{"compound": "AgPt3", "space_group": "I4/mmm, No. 139", "system": "Cd-on-Ag substitution, substitution level 1/8", "method": "DFT (r2SCAN)", "density of states within about 0.4 eV of the Fermi level [states/eV per atom]": 1.016}